Computed values

At the TPSS level, tetragonal Ba2 O8 Te1 W1 (No. 82) (remark: doubtful: it includes the strain energy of another functional's geometry) shows an energy of mixing from BaWO4 and BaTeO4 in the I41/a structure of 0.388 meV/atom.